Simulation summary

Compound; Space group; Case; Functional; Remark; Result; experiment
B1 N1; F-43m, cubic; Fe_i; r2SCAN with HSE06 band edges; "a lower state may be missing; less sure for a partly filled d or f shell; the host's gap may be too narrow"; "transition level above valence band (+2/+1) 2.64 eV; transition level below conduction band (+2/+1) 3.15 eV; transition level above valence band (+1/0) 3.71 eV; transition level below conduction band (+1/0) 2.08 eV; transition level above valence band (0/-1) 4.65 eV; transition level below conduction band (0/-1) 1.14 eV"; -
single Cl adatom on a freestanding 1T-ZrSe2 monolayer; -; -; r2SCAN+rVV10 with spin–orbit coupling; "depends on the cell's size; one charge is never the lowest in HSE06 (negative U); such values missed their lab check"; "transition level above valence band (+1/0) -0.24 eV; transition level below conduction band (+1/0) 0.93 eV; transition level relative to the vacuum level (+1/0) -6.07 eV"; -
polar orthorhombic HfO2; Pca21, orthorhombic; F_O–F_O, most stable configuration of each charge state; DD-r2SCAN; "the pair may not be bound; not checked against measurements"; "transition level above valence band (+2/0) 5.67 eV; pressure coefficient of the transition level's height above the valence band (+2/0) 3 meV/GPa; pressure coefficient of the transition level's depth below the conduction band (+2/0) 8 meV/GPa"; -
InGaZnO4; P2/m; Si on Ga's site next to a vacancy of O, with its cations ordered, on the O site with 2 Ga + 2 Zn neighbours at a mean 1.99 Å, net spin 1 μB at charge +2 and 0 μB at charge +1, in a metastable form at charge +2; HSE06; "one charge is never the lowest (negative U); the pair isn't bound at some charges"; "transition level above valence band (+2/+1) 1.66 eV; transition level below conduction band (+2/+1) 1.36 eV"; -
Al1 N1; -; N_Al, net magnetization 1 μB (q = +1), 0 μB (q = 0); HSE06; -; "transition level above valence band (+1/0) 2.24 eV; transition level below conduction band (+1/0) 3.36 eV"; -
Ni adsorbed on free-standing single-layer 2H-WS2; -; -; r2SCAN+rVV10; such values missed their lab check; "transition level above valence band (+1/0) -0.03 eV; transition level below conduction band (+1/0) 2.00 eV; transition level relative to the vacuum level (+1/0) -5.98 eV"; -
α-BeO; -; Sb_Be; DD-RSH-CAM; "not converged with the cell's size; an unsure finite-size correction; the host's gap may be too wide"; "transition level above valence band (-3/-5) 10.37 eV; transition level below conduction band (-3/-5) 1.30 eV"; -
Al_Ga in free-standing monolayer GaS; -; -; r2SCAN+rVV10; such values missed their lab check; "transition level above valence band (+1/0) -0.35 eV; transition level below conduction band (+1/0) 3.15 eV; transition level relative to the vacuum level (+1/0) -6.84 eV"; -
Al3 N4 Y1; Cm, monoclinic; Mo_Y, ordered alloy; HSE06; "less sure for a partly filled d or f shell; a charge may not be stable; the host's gap may be too narrow"; "transition level above valence band (0/-1) 3.70 eV; transition level below conduction band (0/-1) 0.04 eV"; -
3C-SiC; -; Zn_C; r2SCAN with HSE06 band edges; -; "transition level above valence band (+2/+1) 1.01 eV; transition level below conduction band (+2/+1) 1.21 eV; transition level above valence band (+1/0) 1.88 eV; transition level below conduction band (+1/0) 0.34 eV"; -
Si; -; Nb_Si, net magnetization 0 μB (q = +1), 1 μB (q = 0); HISS; this method missed its lab check; "transition level above valence band (+1/0) 0.31 eV; transition level below conduction band (+1/0) 1.11 eV"; Si (Fd-3m): defect level below the conduction band = 0.62 eV (for Nb, donor, Nb implanted, junction space-charge techniques)
rhombohedral BaTiO3; R3m; interstitial F; r2SCAN with HSE06 band edges; "a lower state may be missing; the host's gap is unsure; the carriers probably lie mostly on the host's atoms; the guest may have taken a host atom's site"; "transition level above valence band (+2/+1) 0.86 eV; transition level below conduction band (+2/+1) 3.10 eV"; -
chlorine adatom on a single layer of InSe in vacuum, with no substrate; -; -; dielectric-dependent range-separated hybrid r2SCAN; "the same atoms are lower as another defect; such values missed their lab check"; "transition level above valence band (0/-1) 1.95 eV; transition level below conduction band (0/-1) 1.22 eV; transition level relative to the vacuum level (0/-1) -4.99 eV"; -
S adsorbed on free-standing single-layer 2H-WSe2; -; -; HSE06; "the same atoms are lower as another defect; such values missed their lab check"; "transition level above valence band (0/-1) 2.34 eV; transition level below conduction band (0/-1) -0.26 eV; transition level relative to the vacuum level (0/-1) -3.14 eV"; -
rhombohedral Sb2Te3; -; H_i; HSE06; "an unsure finite-size correction; a lower state may be missing; spin-orbit coupling matters here, and is left out; a charge may not be stable; this method missed its lab check"; "transition level above valence band (+1/-1) 0.09 eV; transition level below conduction band (+1/-1) 0.34 eV"; -
bixbyite In2O3; -; Cu_In, most stable configuration of each charge state; DD-r2SCAN; "the spin is unsure; not checked against measurements"; "transition level above valence band (+1/0) 0.78 eV; pressure coefficient of the transition level's height above the valence band (+1/0) -15 meV/GPa; pressure coefficient of the transition level's depth below the conduction band (+1/0) 50 meV/GPa"; -